[vdW-DF-cx] trigonal ReHfSi (P31m), neutral Si vacancy (9-fold site), 27 atoms per supercell: density of states within about 0.4 eV of the Fermi energy = 0.448 states/eV per atom
[PBEsol] alpha-quartz GeO2, (0001) slab, 9.5 Å thick layer: ionization potential = 8.2 eV
[PBE] tetragonal SnSi3Ge4 (I-42m) (remark: doubtful: it includes the strain energy of another functional's geometry): ΔHf = 0.1 eV atom⁻¹
[PW91] tetragonal NiLaSi (I4_1md), (110) slab, 7.4 Å thick layer: E_vac − EF = 3.0 eV
[PBEsol] trigonal AlGaNP (P3m1), (11-20) slab, 6.9 Å thick layer: surface energy γ = 0.5 J m-2
[r²SCAN] triclinic Al6Ga3InSc2P12 (P1) (remark: doubtful: it includes the strain energy of another functional's geometry): alloy formation enthalpy from the Pm parent compounds InGaAl2P4 and ScGaAl2P4 = 0.207 meV/atom
[PBEsol] trigonal TaSi2 (P3_212), neutral Ta vacancy, 27 atoms per supercell: density of states within about 0.4 eV of the Fermi energy = 0.291 states/eV per atom
[r²SCAN] In2SeS, neutral antisite In on the Se sublattice in a sheet, 36-atom cell, chemical potentials of the pure elements (remark: doubtful: it includes the strain energy of another functional's geometry): E_form = 3.2 eV
[EAM (force field)] hexagonal Ti2Zr (P-6m2), (11-20) slab, 4.7 Å thick layer: surface energy γ = 1.3 J m-2
[PBEsol] orthorhombic GaIn2P3 (Imm2), (100) slab, 4.0 Å thick layer: CBM depth below vacuum = 3.7 eV
[optB88-vdW] rhombohedral Al4Cd (R-3m), neutral Al vacancy (next to 9 Al and 3 Cd), supercell of 35 atoms, under cadmium-rich conditions (remark: doubtful: it includes the strain energy of another functional's geometry): E_form = 0.2 eV
[r2SCAN+rVV10] monoclinic NiRuGeSi (P2_1), neutral antisite Si on the Ru sublattice, 32-atom cell, chemical potentials of the pure elements: E_form = 3.6 eV
[PBE] trigonal W2CO (P3m1), (11-20) slab, 8.8 Å thick layer: density of states within about 0.2 eV of the Fermi energy = 0.342 states/eV per atom
[PBEsol] Co2InSb (C2/m): calculated electronic band gap = 0.0 eV
[LDA] MoSeTe (P-3m1), sheet, 2 layers: ionization potential = 4.4 eV
[HSE06] HfTiO4 (I-4m2), (100) surface, 7.8 Å film: calculated electronic band gap = 4.6 eV [measured: HfTiO4 (orthorhombic, Pbcn): optical gap 3.42 eV (film, annealed, indirect allowed transition, XPS Hf:Ti 0.38:0.62, optical absorption)]
[LDA] LaAgAl3 (I4mm), (100) surface, 8.7 Å film (remark: doubtful: it includes the strain energy of another functional's geometry): surface energy γ = 1.4 J m-2
[PBEsol] tetragonal ZnMgO2 (P4/mmm), Cu on the Mg site, site fraction 1/8: substitution energy E_sub = 5.2 eV
[LDA] hexagonal TiP (P6_3/mmc), (11-20) slab, 5.2 Å thick layer (remark: doubtful: it includes the strain energy of another functional's geometry): surface energy γ = 2.1 J m-2
[PBEsol] CoNiGeSi (Pmc21), (010) surface, 11.6 Å film: mean nearest-neighbour distance = 2.268 Å, film thickness measured between the outermost atomic centers = 10.33 Å, smallest interatomic separation = 2.221 Å
[AM05] orthorhombic TiThB4 (Cmmm), C on the B site (site 2 of 3), doped with 12.5% carbon: density of states within about 0.4 eV of the Fermi energy = 0.280 states/eV per atom
[MACE-MPA-0 (machine-learned potential)] α-PbO2 (Pbcn), (100) slab, 5.1 Å thick layer: surface energy γ = 0.8 J m-2
[PBE] CuInTe2 (I-42d), (110) surface, 6.7 Å film: CBM depth below vacuum = 4.3 eV
[PBE] L12 AuCu3, neutral Au vacancy, supercell of 32 atoms, under copper-rich conditions: E_form = 1.3 eV
[SevenNet-0 (machine-learned potential)] monoclinic Zn6HgCdSe8 (Cm): ΔHf = -0.6 eV atom⁻¹
[PBEsol] monoclinic InGaO3 (C2/m), (001) surface, 5.9 Å film: CBM depth below vacuum = 5.9 eV
[PBEsol] HfZrVTiO8 (Pm): average volume per atom = 18 A^3/atom
[optB88-vdW] monoclinic AlGa3As2P2 (Cm), (010) slab, 5.9 Å thick layer: ionization potential = 5.5 eV
[r²SCAN] In2PSb, (11-20)-oriented film, approximately 8 Å thick, indexed in the ordered unit cell, with As on the outermost P sites (remark: doubtful): density of states within about 0.2 eV of the Fermi energy = 0.481 states/eV per atom
[HSE06] InGaSb2 (P3m1), (11-20) surface, 6.8 Å film: ionization potential = 5.3 eV
[PBE] orthorhombic WTaN2 (Pmm2), neutral antisite Ta on the W sublattice, 32 atoms per supercell: density of states within about 0.4 eV of the Fermi energy = 0.368 states/eV per atom
[PBE+D3(BJ)] Hf2SSe2Te (Cm), sheet, 2 layers: E_vac − EF = 4.9 eV